Computed values

When monoclinic MnMoO4 (C2/c) (cell parameters taken from CuMoO4) is calculated with PBEsol+DMFT, the maximum dynamically screened moment of a d shell in the paramagnetic state is 4.742 Bohr magnetons and the max. instantaneous d moment is 4.770 Bohr magnetons.